DFT results

compound; space group; system; theory; remark; result
AgAuBr5; C2/m; -; SevenNet-0 (machine-learned potential); -; "shear modulus (VRH average) 2.51 GPa; Young's modulus (Voigt–Reuss–Hill average) 6.83 GPa; Poisson's ratio (Voigt–Reuss–Hill average) 0.360; v_L (polycrystal) 1.566 km s⁻¹; transverse elastic wave velocity in the polycrystal 0.732 km s⁻¹; θ_D from elastic constants 74.55 K"
BiTi7; I4/mmm; (110) biaxial strain, ε = -3%; GGA-PBEsol; -; atomic volume 16.8 Å^3/atom
CrHfN4Ti2; R3m; at p = 2 GPa; GGA-PBEsol; -; atomic volume 9.5 Å^3/atom
Cu2HfMnS4; I-42m; -; r²SCAN; -; atomic volume 20.2 Å^3/atom
As4CdGe2Mg; C2; C2 ordering; HSE; -; "ρ_calc 4.828 g cm⁻³; nearest-neighbor distance averaged over all atoms 2.489 angstrom; lattice parameter a 8.454 angstrom; lattice constant b 11.21 angstrom; lattice constant c 13.36 angstrom; conventional unit cell angle β 108.4 deg"
Cl2FI; P-1; -; PET-MAD-S 1.6+D3(BJ) (machine-learned potential); -; atomic volume 26.2 Å^3/atom
MgLaNi2Ga2; P-3m1; -; HSE; -; DOS within ~0.2 eV of E_F 0.430 states/eV per atom
Ag3F7Hf; Cm; -; GGA-PBEsol; -; CBM effective mass 0.66 mₑ
KScTe4; P4/nbm; -; GGA-PBEsol; without LO-TO splitting; highest-frequency Γ mode without LO–TO splitting 206 cm^-1
Cr2Mo2N5V; R3m; -; GGA-PBEsol; doubtful; magnetic moment 0.39 Bohr magnetons per atom
HgLi2S3SeSi; Cc; -; HSE; -; energy relative to the Cm ordering with 67% unlike pairs 8.670 meV atom⁻¹
Li2YbGdF8; I-4; -; GGA-PBEsol; 4f moments left out; largest local magnetic moment (spin contribution) 6.798 μB
AlCaInSe4; I-4; -; HSE; -; atomic volume 29.9 Å^3/atom
Fe3Ni; P2/m; -; PBEsol+SOC; -; "DOS within ~0.2 eV of E_F 1.016 states/eV per atom; largest local magnetic moment (spin contribution) 2.452 μB; maximum on-site orbital magnetic moment (absolute value) 0.049 μB"
BiNi3Sn2; Cmcm; -; BEEF-vdW; -; theoretical band gap 0.00 eV
C2GeSi; R3m; (0001) biaxial strain, ε = -2%; GFN1-xTB (tight binding); -; DOS within ~0.2 eV of E_F 0.270 states/eV per atom